First-principles data

Calculations on Al4C2Sn (space group R3m, #160) with PBE yield a density of electronic states g(E) within roughly 0.2 eV on either side of the Fermi level of 0.236 states/eV per atom.
Calculations on PbPd3S4 (space group Pmmm) (on the lattice of PbPt3S4) with PBEsol yield a density of electronic states g(E) within roughly 0.2 eV on either side of the Fermi level of 0.459 states/eV per atom.
With WC, we obtain for Hf4Ga3Al (space group Pmmm, #47) a density of electronic states g(E) within roughly 0.2 eV on either side of the Fermi level of 0.700 states/eV per atom.
Calculations on alpha′-Ag3In with WC (remark: doubtful) yield a density of electronic states g(E) within roughly 0.2 eV on either side of the Fermi level of 0.298 states/eV per atom.